Simulation summary

r2SCAN predicts that tin triphosphide (R-3m) has a formation energy of -0.03 eV per atom.

r2SCAN predicts that lithium iron arsenide (I-4m2) has a formation energy of -0.29 eV per atom.